{"formula": "monoclinic zirconium platinum silicide ZrPt3Si4", "sg": "Pm, No. 6", "case": "under biaxial strain of -3% in the (001) plane", "xc": "GGA-PBEsol", "distance from platinum to the furthest atom in its first coordination sphere [Å]": 3.132, "lattice strain perpendicular to the (001) planes [%]": 3.998}
{"formula": "MoPtNi", "sg": "Imm2", "case": "-1% uniaxial strain along [001]", "xc": "GGA-PBEsol", "distance from platinum to the furthest atom in its first coordination sphere [Å]": 2.696, "mean transverse strain ε_trans [%]": 0.321}
{"formula": "orthorhombic platinum palladium silicide PtPdSi2", "sg": "Pmn2_1, No. 31", "case": "under biaxial strain of +1.6% in the (001) plane", "xc": "LDA", "distance from platinum to the furthest atom in its first coordination sphere [Å]": 2.904, "lattice strain perpendicular to the (001) planes [%]": -1.560}
{"formula": "IrPtNi6Si8", "sg": "Pm", "case": "-2.4% biaxial strain in the (001) plane", "xc": "GGA-PBEsol", "distance from platinum to the furthest atom in its first coordination sphere [Å]": 2.797, "lattice strain perpendicular to the (001) planes [%]": 2.587}
{"formula": "orthorhombic Mn2PtNi5 intermetallic", "sg": "Pmmm, No. 47", "case": "uniaxially strained by -1% along [100]", "xc": "GGA-PBEsol", "distance from platinum to the furthest atom in its first coordination sphere [Å]": 2.585, "mean transverse strain ε_trans [%]": 0.372}
{"formula": "monoclinic zirconium platinum sulfide ZrPtS4", "sg": "P2/m, No. 10", "case": "under biaxial strain of -1.5% in the (100) plane", "xc": "PBE+D3(BJ)", "distance from platinum to the furthest atom in its first coordination sphere [Å]": 2.446, "lattice strain perpendicular to the (100) planes [%]": 1.224}
{"formula": "monoclinic vanadium platinum selenide VPtSe4", "sg": "C2/m, No. 12", "case": "under biaxial strain of +1.2% in the (100) plane", "xc": "PBE+D3(BJ)", "distance from platinum to the furthest atom in its first coordination sphere [Å]": 2.545, "lattice strain perpendicular to the (100) planes [%]": -1.284}
{"formula": "orthorhombic Pt2NiAg2Cu7 intermetallic", "sg": "Pmm2, No. 25", "case": "under biaxial strain of +2% in the (001) plane", "xc": "LDA", "distance from platinum to the furthest atom in its first coordination sphere [Å]": 2.694, "lattice strain perpendicular to the (001) planes [%]": -2.963}
{"formula": "monoclinic tin platinum selenide Sn3PtSe8", "sg": "C2/m, No. 12", "case": "under biaxial strain of +0.5% in the (001) plane", "xc": "rev-vdW-DF2", "distance from platinum to the furthest atom in its first coordination sphere [Å]": 2.539, "lattice strain perpendicular to the (001) planes [%]": -0.236}
{"formula": "SnPtS4", "sg": "P2/m", "case": "+1% biaxial strain in the (100) plane", "xc": "PBE+D3(BJ)", "distance from platinum to the furthest atom in its first coordination sphere [Å]": 2.413, "lattice strain perpendicular to the (100) planes [%]": -1.552}
{"formula": "orthorhombic PtPdGeSi", "sg": "Pmc2_1, No. 26", "case": "uniaxially strained by +0.8% along [001]", "xc": "r²SCAN", "distance from platinum to the furthest atom in its first coordination sphere [Å]": 2.957, "mean transverse strain ε_trans [%]": -0.263}